Formula  Case  Theory  Remark  Result
M-phase (P21/c) Hf0.5Zr0.5O2 (-111) film with 6 layers of metal ions and vacuum on both sides  Hf and Zr in alternate planes, bare, doped with 1 Si for Hf per 44 Å² cell, dopants in the second cation layer  LDA on r2SCAN+rVV10 geometries  not checked against measurements  reaction energy for Si doping from alpha-cristobalite, expelling monoclinic-phase HfO2 1.926 eV per Si; doping-induced change in the vacuum level difference (dopant-side surface minus opposite surface) -0.35 eV
a free-standing (-111) film of 6 cation layers cut from monoclinic (P21/c) HfO2  bare, doped with 1 Si for Hf per 44 Å² cell, dopants in the second cation layer  one-shot HSE06 on r2SCAN+rVV10 orbitals and geometries  not checked against measurements  reaction energy for Si doping from alpha-cristobalite, expelling monoclinic-phase HfO2 2.261 eV per Si